First-principles data

magnesium scandium boride (MgScB$_{4}$) (Immm) by DFT-LDA (remark: doubtful: it includes the strain energy of another functional's geometry) -> mixing enthalpy with respect to P6/mmm MgB$_{2}$ and P6/mmm ScB$_{2}$ 6.799 meV per atom